Simulation summary

With HSE06, we obtain for In on Cd's site in wurtzite CdS (space group P63mc) a distance from the In atom to its nearest neighbour, S (charge +1) of 2.49 Å and a displacement of the In atom from the lattice site (charge +1) of 0.01 Å.